{"formula": "rhombohedral ordered Ta0.4Nb0.6C", "sg": "#166", "case": "+1% biaxial strain in the (0001) plane", "xc": "rev-vdW-DF2", "near-Fermi-level density of states (DOS, window half-width ≈ 0.2 eV) [states/eV per atom]": 0.383}
{"formula": "tetragonal AsBiPd2Sr", "sg": "#107", "case": "on the lattice of SrPd2AsSb", "xc": "LAK", "near-Fermi-level density of states (DOS, window half-width ≈ 0.2 eV) [states/eV per atom]": 0.370}
{"formula": "hexagonal BeKSb", "sg": "#186", "xc": "DFT (PBEsol)", "wavenumber of the lowest-lying optical phonon at the Brillouin zone centre (negative if imaginary) [1/cm]": -28.21}
{"formula": "tetragonal InPPt2Y", "sg": "#129", "xc": "DFT (PBEsol)", "remark": "without LO-TO splitting", "highest-frequency Γ mode without LO–TO splitting [1/cm]": 349}